formula & space group & system & functional & remark & result \\
\hline
Se vacancy filled by NH$_2$ in a freestanding 2H-WSe$_2$ monolayer & - & - & hybrid DFT (HSE06) & a lower bound, as the guest's own compounds aren't counted; not checked against measurements & formation energy for q = 0, W-rich, with μ_N set by N$_2$ gas and μ_H by H$_2$ gas 0.48 eV; formation energy for q = 0, Se-rich, with μ_N set by N$_2$ gas and μ_H by H$_2$ gas 1.45 eV \\
Mo substituting for one Si atom at a depth of 3.0 Å in Co/Si-terminated CoSi(100) & - & - & r2SCAN+rVV10 on rescaled rev-vdW-DF2 geometries & the same calculation in rev-vdW-DF2 missed its lab check on pure metals; the slab may have a lower magnetic state & energy change on moving the impurity to this site from an equivalent site 4.4 Å below the surface -0.06 eV \\
hydrogenated amorphous silicon, with 10% H (modelled as H12Si108) & - & reaction Si-H + HF → Si-F + H2 of one molecule with one Si-H bond, at one 1.49 Å bond picked as typical, with the attacked Si bonded to 2 H and 2 Si, and the leaving H to 1 Si & r2SCAN+rVV10 & this method missed its lab check on reaction energies; a learned potential made the glass; some cells of the glass have a lower form & Δ$_r$G at 25 °C and gas partial pressures of 1 bar each, with the by-product released as a gas -1.02 eV; Δ$_r$G at 400 °C and gas partial pressures of 1 bar each, with the by-product released as a gas -0.94 eV; Δ$_r$G at 900 °C and gas partial pressures of 1 bar each, with the by-product released as a gas -0.86 eV \\
4H-SiC & - & carbon vacancy neighboring chlorine substituting for carbon, at two h-type C lattice sites, spin moment 1 μB in the 0 charge state and 0 μB in the -1 charge state & DFT (r2SCAN) & such energies were too low in their lab check & E$_{abs}$ for electron photoemission to the conduction band from q = -1 (vertical) 0.71 eV; vertical transition energy for radiative hole capture, initial charge state -1 1.90 eV \\
the reaction Mo(C2H5)Cl3* → Mo(C2H4)Cl3* + H* on Mo(110) & - & - & r2SCAN+rVV10//rev-vdW-DF2 & the same calculation in rev-vdW-DF2 missed its lab check; a bond is so stretched that an adsorbate may be little more than its pieces & E$_a$ from the adsorbed reactant 0.53 eV \\
polar orthorhombic (Pca21) Hf0.5Zr0.5O2 with Gd on 3.12% of the cation sites and F on 1.56% of the anion sites & - & stress-free, one quasi-random Zr16Hf15GdO63F cell, single domain, axis 1 the long one and 3 along the polarization as counted from fluorite & DFT (LDA) & not checked against measurements & elastic modulus C11 408 GPa; elastic modulus C22 400 GPa; elastic modulus C33 382 GPa; elastic modulus C23 137 GPa; elastic modulus C13 131 GPa; elastic modulus C12 168 GPa \\
TaC & Fm-3m & Ni on Ta's site, rich limits set by the pure elements or spontaneous vacancies, ignoring other compounds & PBEsol on r2SCAN geometries & not checked against measurements & Ni impurity formation energy in the Ta-rich limit, referenced to bulk Ni 2.87 eV; Ni impurity formation energy in the C-rich limit, referenced to bulk Ni 2.44 eV \\
Cu(cyclo[CH2CH2CHCHCH2CHCHCH])(hfac) adsorbed on Cu(111) & - & hfac: hexafluoroacetylacetonate & rev-vdW-DF2 & some starts fell apart, so it may be short-lived & shortest Cu(adsorbate)–Cu(surface) bond length 2.43 Å; d(C_ads–Cu_surf), shortest 2.15 Å; d$_{max}$(C-C) within the adsorbate 1.55 Å; r(Cu–C) within the adsorbate 2.15 Å; longest Cu-O bond length in the adsorbate 2.13 Å; r(O–C) within the adsorbate 1.26 Å \\
beta-Si$_3$N$_4$ & - & calcium substituting for silicon, q = -2, w/o free-carrier scattering, directional avg. & PBEsol (partly with r2SCAN force constants) + T-matrix and Boltzmann transport & the same calculation in r2SCAN missed its lab check on dopants that give free carriers; the defect's scattering is probably a little low; this method makes the pure crystal's conductivity far too high; a defect's relative effect may be much too large & defect concentration for a 10% reduction in lattice thermal conductivity at room temperature 2.1e+18 cm^-3; defect concentration for a 50% reduction in lattice thermal conductivity at room temperature 3e+19 cm^-3 \\
interstitial H near the interface of nitrided SiO2 on the polar faces of 4H-SiC & - & 3.5 Å into the amorphous SiO2 from interface 1, the Si face, (0001), of 4H-SiC against nitrided SiO2, bonded to 1 O at charge +1, bonded to 1 Si at charge -1 & hybrid DFT (HSE06) & one site in one model; its depth differs with its charge; this method missed its lab check & effective U for charge state 0 -1.37 eV \\
a-HfO$_2$ (6.7 OH/nm²) & - & MoCl5 adsorbed on a full inhibitor layer of bis(dimethylamino)dimethylsilane (bound by SiMe2(NMe2)2 + H* → SiC4H12N* + C2H7N; 1.7 per nm²), 1.19 nm² slab cell, gas phase at 10 Pa & transition-state theory on HSE06-D3(BJ)//r2SCAN+rVV10 & not checked against measurements; its electronic state is in doubt; one patch of a glass that a learned potential made; with estimated vibrations & lg θ$_{eq}$ for molecular adsorption at 400 °C, with no reactions considered -6.9 \\
GaAl$_7$N$_8$ & Cm & bismuth substituting for gallium, alloy with an ordered atomic arrangement & r2SCAN with HSE06 band edges & a charge may not be stable & lowest charge state that is stable -2 e \\